- monoclinic Sr$_{2}$ZnPN [P2$_{1}$/m]: HSE06 with spin–orbit coupling undoped Seebeck coefficient along the best-conducting direction at 900 K 688 μV K⁻¹, intrinsic Seebeck coefficient along the second most conductive axis at 900 K -413 μV K⁻¹, 900 K undoped thermopower along the axis of third-highest σ -338 μV K⁻¹
- RbFeS2 [C2/c]: r2SCAN+rVV10 phonon cutoff frequency 399 cm⁻¹, highest long-wavelength LO phonon frequency ω$_{LO}$ 398 cm⁻¹, average phonon frequency 185 cm⁻¹, Debye temperature from the mean phonon frequency 356 K, largest phonon DOS gap 50 cm⁻¹, vibrational energy at 0 K 34.5 meV/atom
- monoclinic BaZr$_{2}$O$_{5}$ [C2/m]: DFT (r2SCAN) mean on-site force constant Φ$_{ii}$ of Ba 87 N/m, mean on-site force constant Φ$_{ii}$ of Zr 384 N/m, mean on-site force constant Φ$_{ii}$ of O 179 N/m
- CrB-type YSi [Cmcm]: DFT (r2SCAN) a-axis resistivity at room temperature 72 micro-ohm cm, electrical resistivity along the b axis at room temperature 38 micro-ohm cm, resistivity parallel to c at room temperature 12 micro-ohm cm; vs measured: resistivity = 51 μΩ cm (293 K)
- pyrochlore Lu$_{2}$Ti$_{2}$O$_{7}$, mobile holes (h⁺): r2SCAN with spin–orbit coupling S at carrier concentration 1e+18 cm⁻³ and T = 900 K 812 μV K⁻¹, S at carrier concentration 1e+19 cm⁻³ and T = 900 K 613 μV K⁻¹, S at carrier concentration 1e+20 cm⁻³ and T = 900 K 415 μV K⁻¹, S at carrier concentration 1e+21 cm⁻³ and T = 900 K 217 μV K⁻¹
- orthorhombic ordered Ta$_{0.5}$Nb$_{0.5}$Pt [Cmmm]: PBEsol with spin–orbit coupling resistivity temperature coefficient α at room temperature 0.36 % per K, electrical resistivity at 77 K 1.6 micro-ohm cm, lowest 8 nm nanowire resistivity among the three axes at room temperature 15 micro-ohm cm, electronic mean free path λ at room temperature weighted by contribution to the current 8.7 nm, Drude lifetime τ$_{D}$ at room temperature 12 fs, electronic thermal conductivity from the Wiedemann–Franz law at room temperature 68 W m⁻¹ K⁻¹
- orthorhombic CsGdZnSe$_{3}$ [Cmcm]: r2SCAN+rVV10 Cs-projected ⟨ω$_{ph}$⟩ 57 cm⁻¹, Gd-projected ⟨ω$_{ph}$⟩ 104 cm⁻¹, Zn-projected ⟨ω$_{ph}$⟩ 140 cm⁻¹, Se-projected ⟨ω$_{ph}$⟩ 137 cm⁻¹
- Ho(OH)3 [P63/m]: DFT (r2SCAN) (remark: without LO-TO splitting) highest optical phonon frequency at Γ 3798 cm⁻¹
- monoclinic Sr$_{2}$CaAl$_{2}$P$_{4}$ [C2/m], calculated at 300 K: DFT (r2SCAN) cutoff frequency for 50% of the phonon heat transport 65 cm⁻¹, cutoff frequency for 90% of the phonon heat transport 203 cm⁻¹
- orthorhombic inverse perovskite Ca$_{3}$GeO [Pnma], mobile holes (h⁺): r2SCAN with spin–orbit coupling (remark: The undoped crystal's own electrons and holes change the coefficient by 10 μV/K or more up to 10¹⁸ per cm³ at 600 K and up to 10¹⁹ at 900 K, and the second set's often at heavier doping and lower temperature too. Those values hang on the gap, and on giving electrons and holes the same relaxation time. r2SCAN usually makes a gap too narrow. HSE06 gives these bands a gap of 0.65 eV) S at carrier concentration 1e+18 cm⁻³ and T = 900 K 86 μV K⁻¹, S at carrier concentration 1e+19 cm⁻³ and T = 900 K 286 μV K⁻¹, S at carrier concentration 1e+20 cm⁻³ and T = 900 K 185 μV K⁻¹, S at carrier concentration 1e+21 cm⁻³ and T = 900 K 75 μV K⁻¹
- trigonal WMo$_{3}$Te$_{2}$Se$_{6}$ [P3m1], electrons in the conduction band: r2SCAN with spin–orbit coupling (remark: The undoped crystal's own electrons and holes change the coefficient by 10 μV/K or more up to 10¹⁸ per cm³ at 600 K and up to 10¹⁹ at 900 K, and the second set's often at heavier doping and lower temperature too. Those values hang on the gap, and on giving electrons and holes the same relaxation time. r2SCAN usually makes a gap too narrow. HSE06 gives these bands a gap of 0.83 eV) S at carrier concentration 1e+18 cm⁻³ and T = 600 K -427 μV K⁻¹, S at carrier concentration 1e+19 cm⁻³ and T = 600 K -434 μV K⁻¹, S at carrier concentration 1e+20 cm⁻³ and T = 600 K -247 μV K⁻¹, S at carrier concentration 1e+21 cm⁻³ and T = 600 K -104 μV K⁻¹
- B20 RuSi, mobile holes (h⁺): r2SCAN with spin–orbit coupling (remark: The undoped crystal's own electrons and holes change the coefficient by 10 μV/K or more up to 10¹⁹ per cm³ at 300 K, up to 10²¹ at 600 K and up to 10²¹ at 900 K, and the second set's often at heavier doping and lower temperature too. Those values, of which some even have their sign reversed, hang on the gap, and on giving electrons and holes the same relaxation time. HSE06 gives these bands a gap of 0.64 eV) S at carrier concentration 1e+18 cm⁻³ and T = 300 K -84 μV K⁻¹, S at carrier concentration 1e+19 cm⁻³ and T = 300 K 160 μV K⁻¹, S at carrier concentration 1e+20 cm⁻³ and T = 300 K 278 μV K⁻¹, S at carrier concentration 1e+21 cm⁻³ and T = 300 K 131 μV K⁻¹
- BN [P63/mmc], electrons: r2SCAN with spin–orbit coupling S at carrier concentration 1e+18 cm⁻³ and T = 300 K -556 μV K⁻¹, S at carrier concentration 1e+19 cm⁻³ and T = 300 K -359 μV K⁻¹, S at carrier concentration 1e+20 cm⁻³ and T = 300 K -173 μV K⁻¹, S at carrier concentration 1e+21 cm⁻³ and T = 300 K -50 μV K⁻¹
- triclinic SrGa$_{2}$(P$_{2}$O$_{7}$)$_{2}$ [P$\bar{1}$], mobile holes (h⁺): HSE06 with spin–orbit coupling (remark: The holes are so heavy that they may hop rather than move in bands, which the calculation assumes) maximum power factor per unit relaxation time (PF/τ) at room temperature 8.4 ×10¹⁰ W/(m K² s), maximum power factor per unit relaxation time (PF/τ) at 600 K 12 ×10¹⁰ W/(m K² s), maximum power factor per unit relaxation time (PF/τ) at 900 K 12 ×10¹⁰ W/(m K² s)
- La2Cu2O2TeSe [P4mm]: DFT (r2SCAN) frequency of the strongest IR mode 292 cm⁻¹, intensity of the strongest infrared line 2904 km/mol, summed IR intensity ΣI_IR 5558 km/mol, max. polar LO freq. 526 cm⁻¹
- orthorhombic Li$_{4}$PbO$_{4}$ [Cmcm]: DFT (r2SCAN) formation energy from the elements -1.74 eV per atom